DFT results

Sr<sub>7</sub>Bi<sub>3</sub>O<sub>2</sub>(001) surface (#139) by RPBE (remark: relaxed again to a c axis 6% longer than its try's) → DFT-RPBE adsorption energy E<sub>ads</sub> of H -0.97 eV, RPBE E<sub>ad</sub>(OH) -2.42 eV, RPBE-calculated ΔE<sub>ads</sub>(H) − ΔE<sub>ads</sub>(OH) 1.45 eV
SrSCl (#71) by DFT-r2SCAN → mean atomic volume 27.7 Å³ per atom